r²SCAN predicts that a carbon dopant on a boron site (C_{B}) in Al₇BN₈ (space group Cm) (ordered phase of the alloy) has a d_min(C–N), q = -2 of 1.53 Å and a C dopant offset from the lattice site at q = -2 of 0.92 Å.

HSE06-D3//r2SCAN+rVV10 gives NO on an initially clean (10-10) surface of GaN (non-dissociative adsorption, θ = 1.01 nm⁻²) (remark: not checked against measurements) a binding energy to the surface (negative if bound) of -1.00 eV.

transition-state theory with Eckart tunneling on CCSD(T)//ωB97X-D3(BJ) gives the gas-phase ligand exchange ScBr3 + SiH2I2 → ScBr2I + SiH2BrI (remark: not checked against measurements; its basis overbinds saddles with such heavy atoms, so the barrier is probably too low) a log10(k∞/cm³ molecule⁻¹ s⁻¹) at 100 °C of -16.8, a log10(k∞/cm³ molecule⁻¹ s⁻¹) at 200 °C of -16.5, a log10(k∞/cm³ molecule⁻¹ s⁻¹) at 300 °C of -16.3 and a log10(k∞/cm³ molecule⁻¹ s⁻¹) at 400 °C of -16.1.

PBEsol gives Y–Gd co-doped polar o-phase ZrO₂ (Pca2_1) with Y on 3.12% and Gd on 3.12% of cation sites, compensated by vacancies on 1.56% of O sites (fully relaxed Zr₃₀YGdO₆₃ supercell, one special quasi-random structure) (remark: not checked against measurements) a lattice parameter a of 5.268 Å, a cell parameter b of 5.066 Å and a c lattice parameter of 5.100 Å.

PBEsol + Landauer transport gives W_Al substitutional defect at the Σ11 (113)/[1-10] symmetric tilt GB in L1₂ Al₃Sc (boundary loaded with 0.9 solute atoms per nm²) (remark: the same calculation in r2SCAN missed its lab check on pure metals' clean boundaries; may not be converged) an excess specific resistance relative to the clean boundary of -0.050 fΩ m², a specific resistance of 1.66 fΩ m², a ⟨R⟩, average electron reflection probability of 48.9 % and a G/A (Landauer) of 0.2937 ×10¹⁵ S/m².

HSE06 gives the carbon-phosphorus pair (C_{O}–P_{Si}) in low quartz (SiO₂) (ground-state structure at each charge state q) (remark: the supercell may bias an open shell's anisotropy; not checked against measurements) a P_min (q = +1, EF at VBM), lowest principal value of the elastic dipole tensor Pij (P > 0 for expansion) of -2.5 eV, an intermediate principal value of the elastic dipole tensor (positive = expansive) for charge state +1, Fermi level at the VBM of -1.1 eV and a highest principal component of the elastic dipole tensor, P_max (charge state +1, Fermi level at the valence band maximum, positive for expansion of the host) of 3.5 eV.

binary-encounter-Bethe (BEB) theory on G0W0 levels//ωB97X-D3(BJ) gives gaseous Au(N2) (name: (dinitrogen)gold) (remark: not checked against measurements) an electron-impact TICS at 10 eV of 0.167 Å², an electron-impact TICS at 12 eV of 0.779 Å², an electron-impact TICS at 15 eV of 2.10 Å², an electron-impact TICS at 20 eV of 4.17 Å², an electron-impact TICS at 30 eV of 7.09 Å² and an electron-impact TICS at 50 eV of 9.42 Å².

r2SCAN+rVV10 predicts that a Si atom (bonded to H and 3 Cl) of intact adsorbed SiHCl3 on am-Al₂O₃ with a surface F concentration of 7.2 at./nm² (at a coverage of 0.90/nm²) (remark: one small patch, and a learned potential made the glass; the surface is metastable, as it has a lower form; at best metastable, as a reacted form is lower) has a bond distance R(Si–H) of 1.46 Å, a d_min(Si–Cl) of 2.01 Å, a longest Si–Cl bond length of 2.11 Å and a height relative to the topmost heavy atom of the surface before adsorption of 1.5 Å.